Task: estimate the RPBE result for Mg15Si (0001) in P-6m2, no. 187.
Answer: adsorption energy of atomic hydrogen at the GGA-RPBE level -0.32 eV

Q: What does r2SCAN+rVV10 give for V8GaC4 in C2/m, no. 12?
A: The magnetization M is 0.00 Bohr magnetons per atom.

Q: What does r2SCAN give for AcPdIn in Pnma, no. 62?
A: The E_form is -0.83 eV per atom.

Task: estimate the r2SCAN result for Ca12Si3O16(OH)4 in P-4, no. 81.
Answer: crystallographic density Dx 3.12 g/cm3, E_compound − E_competing phases 41 meV/atom and E_coh per atom 5.62 eV per atom

Q: What does a calculation of effective masses (r2SCAN on HSE06's structure, without spin-orbit coupling) give for BaY2O4 in Pnma?
A: The DOS effective mass of electrons mde is 0.74 m₀, the density of states effective mass of holes mdh is 3.64 m₀, the mean hole effective mass mh* is 3.17 m₀, the minimum energy separation to the next conduction band for states near the CBM is 0.39 eV, the electron effective mass in the lightest direction is 0.40 m₀ and the maximum directional electron effective mass is 1.16 m₀.

Q: What does r2SCAN give for Ba8PdTa16O24(PO3)(PO4)15 in R3, no. 146?
A: The atomic volume is 13.9 Å^3/atom.

Task: estimate the r2SCAN+rVV10 result for Mg2BeTe3 in Cmc21, no. 36.
Answer: E_form -0.81 eV per atom

Q: What does r2SCAN+rVV10 give for CuMgF6 in P-1, no. 2?
A: The crystallographic density Dx is 3.84 g/cm3, the E_compound − E_competing phases is 86 meV/atom and the E_coh per atom is 3.64 eV per atom.

Q: What does PBEsol give for Rb7Sc15S18 in R-3, no. 148?
A: The atomic volume is 28.0 Å^3/atom.

Q: What does r2SCAN give for CaNiAs in Pnma?
A: The magnetization M is 0.00 Bohr magnetons per atom.

Task: estimate the r2SCAN result for ZrWTeO8 in P1, no. 1.
Answer: crystallographic density Dx 6.59 g/cm3, E_compound − E_competing phases 68 meV/atom and E_coh per atom 5.67 eV per atom

Q: What does HSE06 give for MnTi2O6 in P21/c?
A: The calculated band gap is 2.34 eV.

Task: estimate the r2SCAN result for CuAl3PN5 in P21, no. 4.
Answer: elastic shear modulus 112 GPa and Young modulus 284 GPa

Q: What does HSE06, as a correction to r2SCAN+rVV10 give for Li2CaSiS4 (1 0 0) in I-42m, no. 121?
A: The ionization energy of the lowest-energy surface (HSE06) is 7.19 eV and the depth of the HSE06 conduction band minimum below the vacuum level is 3.49 eV.

Task: estimate the r2SCAN result for CaOs2Ge2 in I4/mmm, no. 139.
Answer: atomic volume 18.1 Å^3/atom

Q: What does r2SCAN give for GeSi7 in R-3m?
A: The K0 is 94 GPa.

Q: What does r2SCAN give for Hf3Zr9O4 in R32, no. 155?
A: The crystallographic density Dx is 8.30 g/cm3, the E_compound − E_competing phases is 4 meV/atom, the E_coh per atom is 6.61 eV per atom and the density of states at the Fermi level is 0.35 per eV per atom.

Task: estimate the HSE06 result for Li10BaLa4Al4SiO20 in Cm.
Answer: E_compound − E_competing phases 38 meV/atom

Task: estimate the r2SCAN+rVV10 result for Hg3Ge23 in Pm-3n, no. 223 (remark: with spin-orbit coupling).
Answer: E_compound − E_competing phases 45 meV/atom

Q: What does HSE06 give for SnP2O7 in P-1, no. 2?
A: The calculated band gap is 6.35 eV.

Q: What does r2SCAN+rVV10 give for the (010) surface of AcCdSbSe in Pmmn?
A: The surface energy is 0.66 J m⁻².

Task: estimate the HSE06 result for VO2F·H2O in P21, no. 4.
Answer: calculated smallest direct gap 3.33 eV

Task: estimate the r2SCAN result for hexagonal OsB.
Answer: atomic volume 10.3 Å^3/atom

Task: estimate the r2SCAN result for the (110) surface of zinc-blende InAs in F-43m (remark: on (110), nearest to As and In).
Answer: r2SCAN final-state (FS) energy of CH4 split into neighbouring adsorbates 0.61 eV

Q: What does r2SCAN give for Ca2AgZn3As4 in P-3m1, no. 164?
A: The crystallographic density Dx is 5.36 g/cm3, the E_compound − E_competing phases is 50 meV/atom, the E_coh per atom is 2.98 eV per atom and the density of states at the Fermi level is 0.31 per eV per atom.

Q: What does HSE06 give for Cu2Nb8O21 in C2/m, no. 12?
A: The E_form is -2.50 eV per atom.

Task: estimate the r2SCAN+rVV10 result for Pb11GdSbTe17 in P1 (remark: the magnetic order is undecided).
Answer: maximum local magnetic moment 7.05 μB, magnetization 0.08 T and FM stabilisation energy against the most favourable competing order -1 meV per magnetic atom

Q: What does the study of doping limits (r2SCAN+rVV10, against HSE06's band edges) give for BaAl2Te4 in Fddd, no. 70?
A: The p-type Fermi-level pinning energy above the valence-band maximum is -0.09 eV, the n-type pinning energy below the CBM is 0.09 eV and the larger of the doping-limit offsets EC − E_lim(n) and E_lim(p) − EV is 0.09 eV.

Task: estimate the r2SCAN+rVV10 result for Ca4Cd2As2Se3 (0001) in P-3m1, no. 164.
Answer: surface energy 0.70 J m⁻²

Task: estimate the r2SCAN result for B6Sb in P-3m1, no. 164.
Answer: elastic shear modulus 32 GPa and Young modulus 76 GPa

Q: What does r2SCAN+rVV10 give for BiMg2VO6 in Cmcm, no. 63?
A: The crystallographic density Dx is 5.14 g/cm3, the E_compound − E_competing phases is 8 meV/atom and the E_coh per atom is 5.34 eV per atom.
When it is measured, the density is 5.093 g/cm³ (single crystal, calculated from X-ray cell, single-crystal X-ray diffraction).

Q: What does r2SCAN give for YWN3 in R-3c, no. 167 (no spin)?
A: The E_form is -1.12 eV per atom.